compound, system, method, remark, minimum bond distance r_min(Si–Ni) [Å], largest bond length d(Si–Ni) [Å], Si-Si bond distance [Å], bond length between surface Si and adsorbate C [Å]
"clean (010)-oriented NiSi surface (Pnma convention, b shorter than a and c)", "surface Si atom (bonded to 4 Ni and Si, and to C of the adsorbate; 0.2 Å above the adsorbate-free surface's top heavy atom; one of 3 alike) beside intact adsorbed aniline, coverage 0.89 per nm²", r²SCAN+rVV10, "the thin slab distorts; the surface is metastable, as it has a lower form", 2.33, 2.52, 2.45, 2.05